{"formula": "bare Cu(111) surface relative to amorphous SiO2 with 4.1 OH nm⁻²", "case": "initial uptake of (cyclopentadienyl)tris(dimethylamido)hafnium after the inhibitor hexafluoroacetylacetone (enol) (100 Pa; a layer with a one-molecule gap in each cell wherever it stays), under 10 Pa of precursor", "xc": "transition-state theory on rev-vdW-DF2//r2SCAN+rVV10 (no better than guessing on published processes)", "remark": "this method missed its lab check on sticking probabilities; first steps on ideal surfaces, not a film's selectivity; one patch of a glass that a learned potential made; the slab has a lower form; this approach missed its lab check on selectivity; uptake on Cu(111) may be too high", "decadic logarithm of the uptake rate ratio r(Cu(111))/r(SiO2) at 150 °C": -1.6, "decadic logarithm of the uptake rate ratio r(Cu(111))/r(SiO2) at 250 °C": -2.5, "decadic logarithm of the uptake rate ratio r(Cu(111))/r(SiO2) at 350 °C": -3.1}